When interstitial La in LaSi2 (space group I41/amd) is calculated with RPBE (remark: the same calculation in r2SCAN missed its lab check on diffusion in compounds; its lowest form is La on Si's site plus Si interstitial; a lower path may exist), the transition-state energy for migration along the c axis, referenced to the unreconstructed defect is 0.49 eV.